DFT results

MEAM (force field) predicts that trigonal Ni2Al (space group P-3m1, no. 164) (remark: doubtful: this method may have relaxed the cell to another structure than the given one) has a volume of 11.6 Å³ per atom.